First-principles data

With r2SCAN, we obtain for the substitutional S-S pair on Cu sites in copper (Cu) [Fm3̄m, #225] (108-site supercell, 3.12 Å apart, on lattice sites 2.53 Å apart, sharing no host neighbours) a change in the relaxation volume on pairing of 0.9 Å³, a largest displacement of a host atom of 0.08 Å, a Bader charge of S of -0.75 e, a shortest S-Cu distance of 2.31 Å and a displacement of S off the lattice site of 0.30 Å. Calculations on the Ti_Al–F_Al pair (with F off-center) in aluminium (Al) [Fm3̄m, #225] (3.61 Å pair in a 108-site cell, parent sites 4.88 Å apart, 2 host atoms common to both first shells, F–Al coordination number 3) with r2SCAN yield a change in the relaxation volume on pairing of -0.2 Å³, a largest displacement of a host atom of 0.15 Å, a Bader charge of Ti of 0.91 e, a shortest Ti-Al distance of 2.79 Å, a displacement of Ti off the lattice site of 0.02 Å and a Bader charge of F of -1.05 e.